Compound; Space group; Theory; Difference between the minimum direct gap and the fundamental gap in PBEsol-1/2 [eV]
HgAl2SiSb4; I-4; PBEsol-1/2; 0.00
GeMg2N4Sn; I-4, tetragonal; PBEsol-1/2; 0.00